Computed values

At the r2SCAN with independent particles and HSE06's gap, at 589 nm level, monoclinic Al12Sr8O21Te2 [Cm] shows an optical birefringence at λ = 589 nm (provided ħω is below the direct bandgap) of 0.058 and a n at 589 nm (for ħω < direct E_g) of 1.88. According to r2SCAN+rVV10 with independent particles and HSE06's gap, at 589 nm, C3N4 [Cmcm] has an optical birefringence at λ = 589 nm (provided ħω is below the direct bandgap) of 0.919 and a n at 589 nm (for ħω < direct E_g) of 2.25.